At the vdW-DF2 level, OH on clean IrO₂(110) (coverage 0.83 per nm², intact) (remark: the thin slab distorts) shows a shortest O(adsorbate)-Ir(surface) bond length of 1.97 Å.
According to rev-vdW-DF2, cyclo[CH(O)CHCH2CH2CHCH] adsorbed on Ir(100) has a shortest adsorbate-to-substrate O–Ir bond distance of 2.08 Å, a shortest adsorbate-to-substrate C–Ir bond distance of 2.13 Å, an adsorbate O–C bond length of 1.45 Å and a maximum C-C bond length within the adsorbate of 1.54 Å.